Computed values

According to HSE06, the Cd$_{\mathrm{Mg}}$ defect in MgAuBiTe$_3$ [P2$_1$/m] (1/4 substitution) has a substitution energy E$_{sub}$ of 0.86 eV.
According to PBEsol, BeNaAgSiSe$_4$ [I$\bar{4}$] has a B$_0$ of 49 GPa.
At the PBEsol level, LaYPdCu [F$\bar{4}$3m] shows a heat of formation of -0.43 eV/atom.
According to HSE06, MgAl$_2$Se$_3$S [Cm] has a B$_0$ of 41 GPa.
At the PBEsol level, Hg substituting for Ga in Ti4GaSiC2 [P-6m2] (1 in 4) shows a substitution energy E$_{sub}$ of 0.75 eV.
According to MS2, the (10$\bar{1}$0) facet of Rb$_2$NaRhCl$_6$ [P$\bar{3}$m1] (12.0-Å-thick slab) has an ionization potential (IP) of 5.64 eV.
According to PET-OMat-S (machine-learned potential), the Nb$_{\mathrm{Zr}}$ defect (site 1 of 4) in Zr$_5$Te$_6$ [P$\bar{3}$m1] (1/15 substitution) has a substitution energy E$_{sub}$ of 1.46 eV.
According to r²SCAN+rVV10, Y4Zr3O12 [P-1] (remark: doubtful: it includes the strain energy of another functional's geometry) has a heat of formation of -3.96 eV/atom.
According to PBEsol, the neutral Sr$_{\mathrm{Hf}}$ defect in strontium hafnate [R$\bar{3}$c] (40 atoms per supercell) has a total spin magnetic moment of the cell of 1.991 Bohr magnetons and a max. atomic spin moment m$_s$ of 0.223 Bohr magnetons.
At the MACE-MPA-0 (machine-learned potential) level, a neutral Zn vacancy (site 3 of 6) in CdZn3S3Te [P3m1] (48-atom cell, from the pure elements) shows a ΔE$_f$ of 3.45 eV.
At the HSE12 level, the (100) surface of In2STe2 [Imm2] (4.4 Å film) shows a calculated direct band gap of 2.789 eV.
According to PBEsol, the In$_{\mathrm{Al}}$ defect (14-fold site) in Fe$_4$Al$_3$Si [P4/mmm] (1/12 substitution) has a substitution energy E$_{sub}$ of 2.05 eV.
According to HSE03, the (110) facet of disilicon carbide [I4$_1$/amd] (6.9-Å-thick slab) has a density of states N(E) averaged over approximately E$_F$ ± 0.2 eV of 0.139 states/eV per atom.
According to PBEsol, the Hg$_{\mathrm{Ag}}$ defect in Rb$_2$AgBr$_3$ [Pnma] (1/8 substitution) (remark: doubtful) has a substitution energy E$_{sub}$ of 0.66 eV.
At the r²SCAN+rVV10 level, the neutral Ag$_{\mathrm{Cu}}$ defect in Ni$_3$AgCu$_2$Sn$_2$ [P$\bar{4}$m2] (32 atoms per supercell) shows a density of states N(E) averaged over approximately E$_F$ ± 0.4 eV of 0.487 states/eV per atom.
According to PBEsol, the (110) facet of Gd$_3$CuO$_6$ [P$\bar{1}$] (5.9-Å-thick slab) has an ionization potential (IP) of 5.45 eV.